Computed values

When substitutional tungsten (W_Ga) with additional hydrogen near the a-SiO<sub>2</sub>/a-InGaZnO<sub>4</sub> heterointerface (depth in a-InGaZnO<sub>4</sub> = 0.3 Å, relative to interface 1) is calculated with HISS (remark: one site in one model; one charge is only metastable; the glass itself may hold the carrier; the passivant doesn't stay bonded at the defect; includes a wider rearrangement of the stack; not checked against measurements), the thermodynamic charge-state transition energy (+1/0) measured from the valence band top of amorphous InGaZnO<sub>4</sub> is 4.21 eV.